- reaction CH3OH* → CH3* + OH* on Ru(0001) precovered with 1.3 dmpd per nm², 1.59 nm² cell, dmpd: 2,4-dimethylpentadienyl: rev-vdW-DF2 (remark: this method missed its lab check on clean surfaces' barriers; a structure isn't fully relaxed; the clean surface's cell may differ in width) energy of the transition state less that on the clean surface, both relative to the gas 0.06 eV